First-principles data

crystal	case	method	shortest Co–Ni interatomic distance [Å]	shortest Co–Al interatomic distance [Å]	Bader-analysis charge state of the cobalt solute (negative = electrons gained) [e]	increase in normal expansion over the pure, solute-free grain boundary [Å]	magnetic moment of the Co impurity [Bohr magnetons]
substitutional Co on the Al site at the Σ7(321)[-111] symmetric tilt grain boundary in CsCl-type NiAl	3.26 solute atoms per nm²	r²SCAN	2.40	2.50	-0.07	-0.06	1.90